Computed values

optB88-vdW//r2SCAN+rVV10 gives the reaction HfCl4 → HfCl3* + Cl* at a full inhibitor layer of butyl(dimethylamino)dimethylsilane (bound by SiMe2(nBu)(NMe2) + H* → SiC6H15* + C2H7N; 2.5 per nm²) on non-crystalline HfO<sub>2</sub> with 6.7 surface OH groups per square nanometer (in-plane cell area 1.19 nm²) (remark: not checked against measurements; in the adsorbed product the ligand only bridges to the surface; one patch of a glass that a learned potential made; other bonds change too) a reaction energy (from the separated reactants to the adsorbed products) of -1.42 eV.
rev-vdW-DF2//r2SCAN+rVV10 gives the reaction C6H9* + H2 → BuCCH + H* at a full inhibitor layer of 1-hexyne (bound by BuCCH → C6H9* + ½ H2; 5.4 per nm²) on bare W(110) surface (in-plane cell area 1.48 nm²) (remark: r2SCAN+rVV10 missed its lab check on layers' densities and losses) a reaction energy (from the separated reactants to the adsorbed products) of -1.28 eV, a reaction energy (from the separated reactants to the separated products) of 2.61 eV, a reaction energy (from the separated reactants to the separated products, with the surface annealed) of 2.39 eV and a desorption energy of the gaseous product of 3.89 eV.
optB88-vdW//r2SCAN+rVV10 gives the reaction O-H* + MoCl5 → O-MoCl4* + HCl at a full inhibitor layer of butanethiol (bound by BuSH + OH* → C4H9S* + H2O; 3.1 per nm²), less one molecule per cell, on non-crystalline Ta<sub>2</sub>O<sub>5</sub> with 4.7 surface OH groups per square nanometer (in-plane cell area 1.27 nm²) (remark: not checked against measurements; one patch of a glass that a learned potential made; the slab has a lower form) a reaction energy (from the separated reactants to the separated products) of -0.31 eV.
optB88-vdW//r2SCAN+rVV10 gives the reaction [C7H5O2]* + MoO2Cl2 → Cl* + [C7H5O2]MoO2Cl at a full inhibitor layer of benzoic acid (bound by PhCOOH + OH* → C7H5O2* + H2O; 3.4 per nm²) on non-crystalline SiO<sub>2</sub> with 4.1 surface OH groups per square nanometer (in-plane cell area 1.45 nm²) (remark: not checked against measurements; one patch of a glass that a learned potential made; the by-product is still bonded; the slab has a lower form) a reaction energy (from the separated reactants to an intermediate that still holds the by-product) of 0.56 eV.
r2SCAN+rVV10 predicts that the reaction Ru(EtCp)2 → C14H17Ru* + H* (by C-H scission, on the surface's metal atoms; Ru(EtCp)2 = bis(ethylcyclopentadienyl)ruthenium) at a full inhibitor layer of pentanenitrile (bound by BuCN → C5H8N* + ½ H2; 2.8 per nm²), less one molecule per cell, on bare TiN(100) (1.78 nm² cell) (remark: not checked against measurements; its electronic state is in doubt; other bonds change too) has a reaction energy (from the separated reactants to the adsorbed products) of 0.22 eV.
r2SCAN+rVV10 gives the reaction [C6H5O]* + Hf(NMe2)4 → NMe2* + [C6H5O]Hf(NMe2)3* (Hf(NMe2)4 = tetrakis(dimethylamido)hafnium) at a full inhibitor layer of phenol (bound by phenol → C6H5O* + ½ H2; 2.5 per nm²) on bare Ru(0001) surface (in-plane cell area 1.57 nm²) (remark: not checked against measurements) a reaction energy (from the separated reactants to the adsorbed products) of -0.56 eV.
optB88-vdW//r2SCAN+rVV10 gives the reaction AlCl3 → AlCl* + Cl* + Cl* at a full inhibitor layer of butanethiol (bound by BuSH → C4H9S* + ½ H2; 5.9 per nm²) on bare Mo(110) surface (in-plane cell area 1.54 nm²) (remark: not checked against measurements; the inhibitors move aside, over an unknown barrier) a reaction energy (from the separated reactants to the adsorbed products) of 0.51 eV.
r2SCAN+rVV10 predicts that the reaction [C6H6N]* + Ru(EtCp)2 → EtCp* + [C6H6N]Ru(EtCp) (Ru(EtCp)2 = bis(ethylcyclopentadienyl)ruthenium) at a full inhibitor layer of aniline (bound by aniline + OH* → C6H6N* + H2O; 2.7 per nm²) on native oxide of molybdenum, modeled as amorphous MoO<sub>3</sub> with 4.1 OH per nm² (in-plane cell area 1.46 nm²) (remark: not checked against measurements; one patch of a glass that a learned potential made) has a reaction energy (from the separated reactants to the adsorbed products) of 1.02 eV and a reaction energy (from the separated reactants to the separated products) of 2.68 eV.